beta-Ga2O3, point defect Bi_Ga, 6-fold O-coordinated Ga site, mean distance 2.00 Å, total magnetic moment 1 μB for q = +1 and 0 μB for q = 0 by HISS (remark: the host also self-traps holes; such barriers missed their lab check, and real ones can be far lower) -> height of the crossing point above the initial-state minimum in the configuration coordinate diagram, hole capture at q = 0 0.71 eV, hole capture barrier from Marcus theory (initial charge state 0) 0.52 eV
monoclinic HfO2, point defect Fe_i, total magnetic moment 3 μB for q = +3 and 4 μB for q = +2 by DD-r²SCAN (remark: a lower electronic state was found; the host also self-traps holes; such barriers missed their lab check, and real ones can be far lower) -> height of the crossing point above the initial-state minimum in the configuration coordinate diagram, hole capture at q = +2 0.12 eV, hole capture barrier from Marcus theory (initial charge state +2) 0.09 eV